DFT results

Calculations on Al4Ga3Zn (Pmna, orthorhombic) with r²SCAN yield a plasma frequency of 9.73 eV, a rms Fermi velocity of 13.0 ×10⁵ m/s, a resistivity times mean free path of 7.25 ×10⁻¹⁶ Ω m², a lowest plasma frequency of 9.67 eV, a highest plasma frequency of 9.76 eV and a resistivity times mean free path along best axis of 7.14 ×10⁻¹⁶ Ω m².

Calculations on BiSe4Sr2 (Pbam, orthorhombic) with r2SCAN+rVV10 yield a quadrupole coupling size (Bi) of 219 MHz and a highest NQR line (Bi) of 36.5 MHz.

With r²SCAN, we obtain for MnCu7 (Fm-3m) a largest spin moment within a sphere of 3.89 μB.

Calculations on O24P6TeV5 (P1, triclinic) with r2SCAN+U yield a nearest neighbours (P–O) of 1.50 Å, a nearest neighbours (V–O) of 1.94 Å and a nearest neighbours (O–Te) of 2.10 Å.

Calculations on Mg2Pd9Ti (P4/mmm, tetragonal) with r²SCAN yield a resistivity times mean free path along worst axis of 16.4 ×10⁻¹⁶ Ω m².

With r²SCAN, we obtain for Ag2Zn(SCN)4 (C2/c) an electrons per atom (filled shells, N 2p) of 3.8, a band centre from the valence band top (filled shells, N 2p) of -4.13 eV, an electrons per atom (filled shells, S 3p) of 4.3 and a band centre from the valence band top (filled shells, S 3p) of -2.86 eV.

Calculations on Ba2Ge2Si (C2/m, monoclinic) with r²SCAN yield a unscreened plasma energy of free electrons of 2.61 eV, a least unscreened plasma energy over polarisations of 1.33 eV, a lowest plasmon of 11.15 eV, a sunlight absorbed by an opaque piece of 55 %, a daylight through a 10 nm film of 37 % and a width of hyperbolic range of 0.00 eV.

With r²SCAN, we obtain for Ca2Cu (C2/m, monoclinic) an interband ε2 (0.5 eV) of 79, an interband ε2 (0.75 eV) of 52, an interband ε2 (1 eV) of 27, an interband ε2 (1.25 eV) of 15, an interband ε2 (1.5 eV) of 9.9 and an interband ε2 (2 eV) of 5.3.

With r²SCAN, we obtain for Al3RuSc4 (P4/mmm, tetragonal) a nearest neighbours (Sc–Ru) of 2.77 Å and a nearest neighbours (Sc–Al) of 2.91 Å.

Calculations on CaCoO8Te2 (Cmmm, orthorhombic) with r2SCAN+U yield a bulk over shear modulus of 2.24, a longitudinal sound speed of 6.30 km/s, a transverse sound speed of 3.34 km/s, a mean sound speed of 3.73 km/s, a Debye temperature of 481 K and a minimum lattice thermal conductivity of 1.4 W/(m K).

With r²SCAN, we obtain for CdCu2GeS2Se2 (Fmm2, orthorhombic) an elastic constant (C11) of 113 GPa, an elastic constant (C12) of 37.7 GPa, an elastic constant (C13) of 59.3 GPa, an elastic constant (C22) of 124 GPa, an elastic constant (C23) of 56.3 GPa and an elastic constant (C33) of 87.6 GPa.

With r²SCAN, we obtain for KYAs2O7 (C2) an electron mass (at 19° from a) of 0.47 m_e, an electron mass (at 19° from the normal to the ab plane) of 0.57 m_e and an electron mass (along b) of 0.64 m_e.

Calculations on GeP4Si2 (P-42m, tetragonal) with r²SCAN yield an electrons per atom (filled shells, Ge 4s) of 1.3, a band centre from the Fermi level (filled shells, Ge 4s) of -9.81 eV, an electrons per atom (filled shells, Ge 4p) of 2.5, an electrons per atom (filled shells, Si 3p) of 2.5, an electrons per atom (filled shells, P 3p) of 3.6 and a band centre from the Fermi level (filled shells, P 3p) of -3.59 eV.

Calculations on BrCl6RbRu (P1, triclinic) with r2SCAN+rVV10 yield a mean electron mass of 13.00 m_e.

With r²SCAN, we obtain for trinickel boride (I-4, tetragonal) a width of hyperbolic range of 0.00 eV and a mean interband ε2 from 800 to 2500 nm of 61.

With r²SCAN, we obtain for AlScSn (Cmcm, orthorhombic) a wavelength (dip in reflectance) of 560 nm and a reflectance (dip in reflectance) of 52 %.

Calculations on KTaH2Cl8 (P-1) with r2SCAN+rVV10 yield an energy of formation of -1.43 eV/atom.

Calculations on Ba2MnBr6 (P21/c) with HSE06 yield a sizes of the largest moments within atomic spheres (Mn) of 4.53 μB.

Calculations on Pt8GaSi2 (C2/m) with r²SCAN yield an interband ε2 (3 eV) of 12 and an interband ε2 (5 eV) of 6.1.

Calculations on AuCl2Cs4H (P2/m, monoclinic) with r2SCAN+rVV10 yield a distance to the next valence band of 0.83 eV.

With r2SCAN+U+rVV10, we obtain for Cl9K3Mn2 (C2/c, monoclinic) a field gradient Vzz (Mn) of -4.23 ×10²¹ V/m², a field gradient's asymmetry (Mn) of 0.41, a quadrupole coupling size (Mn) of 33.8 MHz and a highest NQR line (Mn) of 9.82 MHz.

Calculations on CoGaTa (P-6m2, hexagonal) with r²SCAN yield a states at Fermi level with spin-orbit coupling of 0.55 per eV per atom.

With r2SCAN+rVV10, we obtain for CdHgTe2 (P3m1, trigonal) a mean Bader charge (Hg) of 0.19 e, a mean Bader charge (Cd) of 0.60 e and a mean Bader charge (Te) of -0.39 e.

With r²SCAN, we obtain for TiVAl (P63/mmc) (remark: metallic, and in good metals electrons carry most of the heat) a bulk over shear modulus of 1.33, a longitudinal sound speed of 7.15 km/s, a transverse sound speed of 4.38 km/s, a mean sound speed of 4.83 km/s, a Debye temperature of 576 K and a minimum lattice thermal conductivity of 1.4 W/(m K).

Calculations on CuPtSi2Y (P4/nmm, tetragonal) with r²SCAN yield a nearest neighbours (Cu–Si) of 2.41 Å, a nearest neighbours (Pt–Si) of 2.41 Å and a nearest neighbours (Y–Si) of 3.07 Å.

Calculations on Ag5AlAu6 (Cmmm, orthorhombic) with r²SCAN yield a resistivity times mean free path along worst axis of 11.3 ×10⁻¹⁶ Ω m².

With r²SCAN, we obtain for CrMn2Ru (P4/mmm, tetragonal) an electrons per atom (filled shells, Cr 3d) of 5.0, a band centre from the Fermi level (filled shells, Cr 3d) of -2.71 eV, an electrons per atom (filled shells, Mn 3d) of 5.6, a band centre from the Fermi level (filled shells, Mn 3d) of -2.93 eV, an electrons per atom (filled shells, Ru 4d) of 7.6 and a band centre from the Fermi level (filled shells, Ru 4d) of -2.40 eV.

Calculations on Be2Cl6LiRb (R-3, rhombohedral) with r2SCAN+rVV10 yield a quadrupole coupling size (Li) of 0.011 MHz, a highest NQR line (Li) of 0.005 MHz, a field gradient Vzz (Be) of 0.98 ×10²¹ V/m², a field gradient's asymmetry (Be) of 0.00, a quadrupole coupling size (Be) of 1.26 MHz and a highest NQR line (Be) of 0.630 MHz.

Calculations on AgFeZn4 (P4/mmm, tetragonal) with r²SCAN yield a field gradient Vzz (Fe) of 5.79 ×10²¹ V/m², a field gradient's asymmetry (Fe) of 0.00, a field gradient Vzz (Ag) of 3.55 ×10²¹ V/m² and a field gradient's asymmetry (Ag) of 0.00.

Calculations on BPtRh (Pmn2_1, orthorhombic) with r²SCAN yield a states at the Fermi level per eV per atom of its element (Rh 4d) of 0.55, a states at the Fermi level per eV per atom of its element (Pt 5d) of 0.30 and a states at the Fermi level per eV per atom of its element (B 2p) of 0.067.

With r²SCAN, we obtain for Ir2Sc2Zr (P-3m1, trigonal) a theoretical band gap with spin-orbit coupling of 0.00 eV.

Calculations on GaNb3Si (Cmmm, orthorhombic) with r²SCAN yield an energy of formation of -0.61 eV/atom.